According to r2SCAN, TaCu₃Zn₂ in #123 has a resistivity × MFP, worst axis of 18.3 ×10⁻¹⁶ Ω m².
At the r²SCAN+U level, Ag₂CrH₂F₈ in #12 shows a ΔE_f of -1.95 eV/atom.
According to r²SCAN+U+rVV10, V₃SI₃Br₄ in #8 has an effective hole mass in the layer plane of 1.6 m₀, a hole density-of-states effective mass of 2.4 m₀, an effective density of states at the valence band edge at 300 K of 9.6e+19 cm⁻³, an energy separation to the next valence band of the same spin of 0.00 eV and a depth of the opposite-spin valence-band top below the VBM of 0.12 eV.
According to r2SCAN, Rb₂ZnO₂ in #14 has a 4p-projected electron count per Rb site in the occupied bands of 6.0, a Rb 4p-band center vs. VBM (occupied states) of -10.66 eV, a 3d-projected electron count per Zn site in the occupied bands of 9.9, a Zn 3d-band center vs. VBM (occupied states) of -4.95 eV, a 2p-projected electron count per O site in the occupied bands of 5.4 and an O 2p-band center vs. VBM (occupied states) of -1.42 eV.
At the r2SCAN level, SrS2 in I4/mcm shows a 11 component of the elastic stiffness tensor in Voigt notation of 88.0 GPa, a 12 component of the elastic stiffness tensor in Voigt notation of 54.4 GPa, a 13 component of the elastic stiffness tensor in Voigt notation of 24.2 GPa, a 33 component of the elastic stiffness tensor in Voigt notation of 94.8 GPa, a 44 component of the elastic stiffness tensor in Voigt notation of 27.9 GPa and a 66 component of the elastic stiffness tensor in Voigt notation of 57.6 GPa.
At the r2SCAN level, K₂Ni₂NpS₄ in #12 shows a magnitude of m_s(Ni) with SOC of 0.87 Bohr magnetons and a magnitude of m_s(Np) with SOC of 2.87 Bohr magnetons.
According to r2SCAN, CaAu4In in Cmcm has an intensity reflection coefficient at 450 nm of 61 %, an intensity reflection coefficient at 550 nm of 72 %, an intensity reflection coefficient at 633 nm of 75 % and an intensity reflection coefficient at 650 nm of 75 %.
At the r²SCAN+U+rVV10 level, TlCdFe₂Cl₈ in #1 shows a Fe 3d-band center vs. VBM (occupied states) of -5.05 eV, a 3p-projected electron count per Cl site in the occupied bands of 5.6 and a Cl 3p-band center vs. VBM (occupied states) of -2.81 eV.
At the r²SCAN shifted to the HSE06 gap level, LiBa3RuIrO9 in P63mc shows a refractive index in the long-wavelength limit of 2.48, an optical permittivity ε_opt of 6.13, a refractive index at a wavelength of 589 nm of 3.24, a Δn (long-wavelength limit) of 0.323, a birefringence at 589 nm of 1.361 and an absorption threshold for vertical transitions at α = 1 μm⁻¹ of 1.80 eV.
At the r2SCAN level, Nb₂PdGa in #123 shows a resistivity × MFP, worst axis of 13.6 ×10⁻¹⁶ Ω m².
At the r2SCAN level, Cr₂MnC₂ in #63 shows a G of 134 GPa, a Young's modulus of 335 GPa, a Poisson's ratio of 0.25, a volumetric mass density of 6.69 g/cm3, a B of 219 GPa and an A^U of 0.26.
At the r²SCAN+rVV10 level, FrAuS in #63 shows an avg. Bader charge (Fr) of 0.82 e, an avg. Bader charge (Au) of -0.06 e and an avg. Bader charge (S) of -0.75 e.